Computed values

ordered Cd0.8Zn0.2S0.2Te0.8 [R3m], biaxial ε∥ = -1.5%, (11-20) plane
functional: HSE06
remark: without LO-TO splitting
highest phonon wavenumber at q = 0 (without LO–TO splitting): 277 cm⁻¹

RuMo3C2N2 [P-3m1]
functional: MACE-MPA-0 (machine-learned potential)
remark: without LO-TO splitting
highest phonon wavenumber at q = 0 (without LO–TO splitting): 546 cm⁻¹

ordered Ga0.75Al0.25N [I-42m], ε = -4.5% along [001], all other strain components zero
functional: PBEsol
remark: without LO-TO splitting
highest phonon wavenumber at q = 0 (without LO–TO splitting): 749 cm⁻¹

TaNi6Ga [P4/mmm]
functional: PBEsol
remark: without LO-TO splitting
highest phonon wavenumber at q = 0 (without LO–TO splitting): 276 cm⁻¹

ordered Mg0.6Zn0.2Cd0.2 [Imm2]
functional: PET-OMat-S (machine-learned potential)
remark: without LO-TO splitting
highest phonon wavenumber at q = 0 (without LO–TO splitting): 267 cm⁻¹

GaB3Sb2As2 [Cm]
functional: r²SCAN
remark: without LO-TO splitting
highest phonon wavenumber at q = 0 (without LO–TO splitting): 621 cm⁻¹

Hf4AlB2Te [P-6m2]
functional: PBEsol
remark: without LO-TO splitting
highest phonon wavenumber at q = 0 (without LO–TO splitting): 548 cm⁻¹

ordered CdSiP0.5Sb1.5 [C2]
functional: PBEsol0+SOC
remark: without LO-TO splitting
highest phonon wavenumber at q = 0 (without LO–TO splitting): 456 cm⁻¹

cubic spinel cadmium indium oxide, biaxial ε∥ = +2%, (110) plane
functional: PBEsol
remark: without LO-TO splitting
highest phonon wavenumber at q = 0 (without LO–TO splitting): 563 cm⁻¹

AuZn2Ge [P63/mmc]
functional: PBEsol
remark: without LO-TO splitting
highest phonon wavenumber at q = 0 (without LO–TO splitting): 200 cm⁻¹

Ca2La4Sn2ON [I4/mmm]
functional: PBEsol
remark: without LO-TO splitting
highest phonon wavenumber at q = 0 (without LO–TO splitting): 355 cm⁻¹

HfPd2 [Immm], lattice parameters set to TaPd2 values
functional: r²SCAN
remark: without LO-TO splitting
highest phonon wavenumber at q = 0 (without LO–TO splitting): 203 cm⁻¹

SrScNiAs2 [I-4m2]
functional: PET-OMat-S (machine-learned potential)
remark: without LO-TO splitting
highest phonon wavenumber at q = 0 (without LO–TO splitting): 306 cm⁻¹

β-dialuminium titanium pentaoxide
functional: r²SCAN
remark: without LO-TO splitting
highest phonon wavenumber at q = 0 (without LO–TO splitting): 896 cm⁻¹

sinoite (disilicon dinitride oxide), biaxial ε∥ = -4.5%, (010) plane
functional: r²SCAN
remark: without LO-TO splitting
highest phonon wavenumber at q = 0 (without LO–TO splitting): 1128 cm⁻¹

Ta2WO8 [Cm]
functional: SevenNet-0 (machine-learned potential)
remark: doubtful; without LO-TO splitting
highest phonon wavenumber at q = 0 (without LO–TO splitting): 892 cm⁻¹

PtAl4Si [R-3m]
functional: PBEsol
remark: without LO-TO splitting
highest phonon wavenumber at q = 0 (without LO–TO splitting): 322 cm⁻¹

Rb2ZrCl4Br2 [I4/mmm]
functional: PBEsol
remark: without LO-TO splitting
highest phonon wavenumber at q = 0 (without LO–TO splitting): 310 cm⁻¹

Hf2ZrTi3N6 [C2/m], under an applied pressure of 9 GPa
functional: r²SCAN
remark: without LO-TO splitting
highest phonon wavenumber at q = 0 (without LO–TO splitting): 577 cm⁻¹

AgCl3 [R-3m]
functional: PET-MAD-S 1.6 (machine-learned potential)
remark: without LO-TO splitting
highest phonon wavenumber at q = 0 (without LO–TO splitting): 276 cm⁻¹

ordered Cs0.5Rb1.5KAs [P3m1], under an applied pressure of 3 GPa
functional: PBEsol
remark: without LO-TO splitting
highest phonon wavenumber at q = 0 (without LO–TO splitting): 164 cm⁻¹

Al3Tl2P3S3 [Pm]
functional: r²SCAN
remark: without LO-TO splitting
highest phonon wavenumber at q = 0 (without LO–TO splitting): 506 cm⁻¹

NaOsF6 [R-3]
functional: r²SCAN
remark: without LO-TO splitting
highest phonon wavenumber at q = 0 (without LO–TO splitting): 683 cm⁻¹

ScGe2SbSe5 [P3m1]
functional: r2SCAN+rVV10
remark: without LO-TO splitting
highest phonon wavenumber at q = 0 (without LO–TO splitting): 285 cm⁻¹